First-principles data

| Crystal | Symmetry | System | Functional | Remark | Result |
|---|---|---|---|---|---|
| CGeSi6 | P3m1, trigonal | Al incorporated on the Ge sublattice, 1/4 substitution | GGA-PBEsol | doubtful: it includes the strain energy of another functional's geometry | energy of substitution 0.68 eV |
| HfTiIr2Si4 | Pm, monoclinic | neutral vacancy on the Si sublattice (site 3 of 4), relative to the pure elements, supercell of 32 atoms | GGA-PBEsol | - | defect formation enthalpy ΔH_f -0.35 eV |
| matlockite-type PbFBr | - | 2D slab, 1-layer slab | rev-vdW-DF2 | - | energy of cleavage 0.35 J m⁻² |
| ordered Si0.1Ge0.9 | Cm, monoclinic | - | GGA-PBEsol | - | volume per atom 22.5 A^3/atom |